First-principles data

We ran DFT-r2SCAN on Nb on Hf's site near the interface of monoclinic HfO2(001) on amorphous SiO2 (1.0 Å into the monoclinic HfO2 from interface 2, at a site bonded to 7 O) (remark: one site in one model; the same calculation in HSE06 missed its lab check) and found that its trap level E$_{t}$(+1/0) above E$_{V}$ of monoclinic HfO$_{2}$ is 3.48 eV and its trap level E$_{t}$(0/-1) above E$_{V}$ of monoclinic HfO$_{2}$ is 4.34 eV.